Task: estimate the RPBE//r2SCAN+rVV10 result for the reaction 1/2 H2(g) → H(surface) on initially unpassivated copper (100) surface with hydrogen adsorbed to an areal density of 1.0 atoms/nm² (1.01 nm² slab cell) (remark: r2SCAN+rVV10 missed its lab check).
Answer: ΔE$_r$ averaged over coverage from 0 to this value 0.05 eV